Calculated properties

With a learned potential, harmonic, on a structure that the potential relaxed and DFT didn't, we obtain for monoclinic O<sub>18</sub>Se<sub>2</sub>Te<sub>7</sub> (space group C2) a lowest optical phonon at Γ (negative if imaginary) by a learned potential of 31 cm⁻¹, a highest phonon at Γ without the LO shift by a learned potential of 969 cm⁻¹, a lowest phonon among the waves that double the cell (negative if imaginary) by a learned potential of 17 cm⁻¹, a most imaginary phonon (negative, or 0 if there is none) by a learned potential of 0 cm⁻¹, a top of the phonon spectrum by a learned potential of 992 cm⁻¹ and a mean phonon frequency by a learned potential of 340 cm⁻¹.
With a learned potential, harmonic, on a structure that the potential relaxed and DFT didn't, we obtain for monoclinic O<sub>13</sub>Re<sub>2</sub>Sb<sub>4</sub> (space group P2<sub>1</sub>/c) a lowest optical phonon at Γ (negative if imaginary) by a learned potential of 28 cm⁻¹, a highest phonon at Γ without the LO shift by a learned potential of 979 cm⁻¹, a lowest phonon among the waves that double the cell (negative if imaginary) by a learned potential of 11 cm⁻¹, a most imaginary phonon (negative, or 0 if there is none) by a learned potential of 0 cm⁻¹, a top of the phonon spectrum by a learned potential of 983 cm⁻¹ and a mean phonon frequency by a learned potential of 347 cm⁻¹.
Calculations on orthorhombic CsF<sub>3</sub>Pb (space group Pnma) with a learned potential, harmonic, on a structure that the potential relaxed and DFT didn't yield a lowest optical phonon at Γ (negative if imaginary) by a learned potential of -79 cm⁻¹, a highest phonon at Γ without the LO shift by a learned potential of 418 cm⁻¹, a lowest phonon among the waves that double the cell (negative if imaginary) by a learned potential of -66 cm⁻¹, a most imaginary phonon (negative, or 0 if there is none) by a learned potential of -79 cm⁻¹ and a top of the phonon spectrum by a learned potential of 418 cm⁻¹.
With PET-MAD, harmonic (on a structure that the potential relaxed and DFT didn't), we obtain for trigonal Ba<sub>2</sub>Br<sub>2</sub>Te (space group P-3m1) (element: Ba) a lowest optical phonon at Γ (negative if imaginary) by a learned potential of 55 cm⁻¹, a highest phonon at Γ without the LO shift by a learned potential of 115 cm⁻¹, a lowest phonon among the waves that double the cell (negative if imaginary) by a learned potential of 32 cm⁻¹, a most imaginary phonon (negative, or 0 if there is none) by a learned potential of 0 cm⁻¹, a top of the phonon spectrum by a learned potential of 142 cm⁻¹ and a mean phonon frequency by a learned potential of 83 cm⁻¹.
With PET-OMAD, harmonic (on a structure that the potential relaxed and DFT didn't), we obtain for tetragonal Be<sub>2</sub>CuInTe<sub>4</sub> (space group I-42m) a lowest optical phonon at Γ (negative if imaginary) by a learned potential of 68 cm⁻¹, a highest phonon at Γ without the LO shift by a learned potential of 449 cm⁻¹, a lowest phonon among the waves that double the cell (negative if imaginary) by a learned potential of 43 cm⁻¹, a most imaginary phonon (negative, or 0 if there is none) by a learned potential of 0 cm⁻¹, a top of the phonon spectrum by a learned potential of 459 cm⁻¹ and a mean phonon frequency by a learned potential of 190 cm⁻¹.
Calculations on GdFeH8 (space group Fm-3m) (element: H) with a learned potential, harmonic, on a structure that the potential relaxed and DFT didn't yield a lowest optical phonon at Γ (negative if imaginary) by a learned potential of -546 cm⁻¹, a highest phonon at Γ without the LO shift by a learned potential of 1873 cm⁻¹, a lowest phonon among the waves that double the cell (negative if imaginary) by a learned potential of -477 cm⁻¹, a most imaginary phonon (negative, or 0 if there is none) by a learned potential of -546 cm⁻¹ and a top of the phonon spectrum by a learned potential of 1901 cm⁻¹.
Calculations on monoclinic CaF<sub>3</sub>Tl (space group C2/m) with a learned potential, harmonic, on a structure that the potential relaxed and DFT didn't yield a lowest optical phonon at Γ (negative if imaginary) by a learned potential of 36 cm⁻¹, a highest phonon at Γ without the LO shift by a learned potential of 380 cm⁻¹, a lowest phonon among the waves that double the cell (negative if imaginary) by a learned potential of 17 cm⁻¹, a most imaginary phonon (negative, or 0 if there is none) by a learned potential of 0 cm⁻¹, a top of the phonon spectrum by a learned potential of 444 cm⁻¹ and a mean phonon frequency by a learned potential of 203 cm⁻¹.
With a learned potential, harmonic, on a structure that the potential relaxed and DFT didn't, we obtain for monoclinic B<sub>3</sub>Ca<sub>4</sub>NaO<sub>9</sub> (space group C2) a lowest optical phonon at Γ (negative if imaginary) by a learned potential of 108 cm⁻¹, a highest phonon at Γ without the LO shift by a learned potential of 1312 cm⁻¹, a lowest phonon among the waves that double the cell (negative if imaginary) by a learned potential of 69 cm⁻¹, a most imaginary phonon (negative, or 0 if there is none) by a learned potential of 0 cm⁻¹, a top of the phonon spectrum by a learned potential of 1419 cm⁻¹ and a mean phonon frequency by a learned potential of 477 cm⁻¹.
Calculations on monoclinic B<sub>6</sub>Ca<sub>2</sub>O<sub>11</sub> (space group P2<sub>1</sub>/c) (element: Ca) with a learned potential, harmonic, on a structure that the potential relaxed and DFT didn't yield a lowest optical phonon at Γ (negative if imaginary) by a learned potential of 89 cm⁻¹, a highest phonon at Γ without the LO shift by a learned potential of 1478 cm⁻¹, a lowest phonon among the waves that double the cell (negative if imaginary) by a learned potential of 62 cm⁻¹, a most imaginary phonon (negative, or 0 if there is none) by a learned potential of 0 cm⁻¹, a top of the phonon spectrum by a learned potential of 1503 cm⁻¹ and a mean phonon frequency by a learned potential of 649 cm⁻¹.
With a learned potential, harmonic, on a structure that the potential relaxed and DFT didn't, we obtain for LiZr2MoIn2 (space group P4/mmm) a lowest optical phonon at Γ (negative if imaginary) by a learned potential of 61 cm⁻¹, a highest phonon at Γ without the LO shift by a learned potential of 333 cm⁻¹, a lowest phonon among the waves that double the cell (negative if imaginary) by a learned potential of 37 cm⁻¹, a most imaginary phonon (negative, or 0 if there is none) by a learned potential of 0 cm⁻¹, a top of the phonon spectrum by a learned potential of 337 cm⁻¹ and a mean phonon frequency by a learned potential of 163 cm⁻¹.
With a learned potential, harmonic, on a structure that the potential relaxed and DFT didn't, we obtain for tetragonal H<sub>5</sub>Hf<sub>4</sub>Zr (space group P4<sub>2</sub>/m) (element: H) a lowest optical phonon at Γ (negative if imaginary) by a learned potential of 88 cm⁻¹, a highest phonon at Γ without the LO shift by a learned potential of 1384 cm⁻¹, a lowest phonon among the waves that double the cell (negative if imaginary) by a learned potential of 50 cm⁻¹, a most imaginary phonon (negative, or 0 if there is none) by a learned potential of 0 cm⁻¹, a top of the phonon spectrum by a learned potential of 1394 cm⁻¹ and a mean phonon frequency by a learned potential of 712 cm⁻¹.
With a learned potential, harmonic, on a structure that the potential relaxed and DFT didn't, we obtain for monoclinic LiSi<sub>4</sub>Ti<sub>4</sub> (space group C2/m) a lowest optical phonon at Γ (negative if imaginary) by a learned potential of 135 cm⁻¹, a highest phonon at Γ without the LO shift by a learned potential of 655 cm⁻¹, a lowest phonon among the waves that double the cell (negative if imaginary) by a learned potential of 84 cm⁻¹, a most imaginary phonon (negative, or 0 if there is none) by a learned potential of 0 cm⁻¹, a top of the phonon spectrum by a learned potential of 655 cm⁻¹ and a mean phonon frequency by a learned potential of 300 cm⁻¹.
Calculations on trigonal BaO<sub>2</sub>Rb<sub>2</sub> (space group P-3m1) (element: Ba) with PET-MAD, harmonic (on a structure that the potential relaxed and DFT didn't) yield a lowest optical phonon at Γ (negative if imaginary) by a learned potential of 60 cm⁻¹, a highest phonon at Γ without the LO shift by a learned potential of 339 cm⁻¹, a lowest phonon among the waves that double the cell (negative if imaginary) by a learned potential of 21 cm⁻¹, a most imaginary phonon (negative, or 0 if there is none) by a learned potential of 0 cm⁻¹, a top of the phonon spectrum by a learned potential of 366 cm⁻¹ and a mean phonon frequency by a learned potential of 146 cm⁻¹.
With a learned potential, harmonic, on a structure that the potential relaxed and DFT didn't, we obtain for Ta2Ni2H3 (space group Cm) (element: H) a lowest optical phonon at Γ (negative if imaginary) by a learned potential of 96 cm⁻¹, a highest phonon at Γ without the LO shift by a learned potential of 1649 cm⁻¹, a lowest phonon among the waves that double the cell (negative if imaginary) by a learned potential of 52 cm⁻¹, a most imaginary phonon (negative, or 0 if there is none) by a learned potential of 0 cm⁻¹, a top of the phonon spectrum by a learned potential of 1660 cm⁻¹ and a mean phonon frequency by a learned potential of 661 cm⁻¹.
With PET-MAD, harmonic (on a structure that the potential relaxed and DFT didn't), we obtain for monoclinic HgO<sub>2</sub>Pt (space group C2/m) a lowest optical phonon at Γ (negative if imaginary) by a learned potential of 79 cm⁻¹, a highest phonon at Γ without the LO shift by a learned potential of 603 cm⁻¹, a lowest phonon among the waves that double the cell (negative if imaginary) by a learned potential of 27 cm⁻¹, a most imaginary phonon (negative, or 0 if there is none) by a learned potential of 0 cm⁻¹, a top of the phonon spectrum by a learned potential of 635 cm⁻¹ and a mean phonon frequency by a learned potential of 295 cm⁻¹.
With PET-MAD, harmonic, on a structure that the potential relaxed and DFT didn't, we obtain for Pt3AuZn4 (space group I4/mmm) a lowest optical phonon at Γ (negative if imaginary) by a learned potential of 37 cm⁻¹, a highest phonon at Γ without the LO shift by a learned potential of 208 cm⁻¹, a lowest phonon among the waves that double the cell (negative if imaginary) by a learned potential of 50 cm⁻¹, a most imaginary phonon (negative, or 0 if there is none) by a learned potential of 0 cm⁻¹, a top of the phonon spectrum by a learned potential of 216 cm⁻¹ and a mean phonon frequency by a learned potential of 129 cm⁻¹.